formula  space group  case  functional  remark  effective formation energy at 300 °C and exact stoichiometry [eV]
tungsten disilicide (WSi2)  I4/mmm  missing silicon atom  r2SCAN meta-GGA  this method missed its lab check on diffusion in compounds; may not be converged with the cell's size  2.01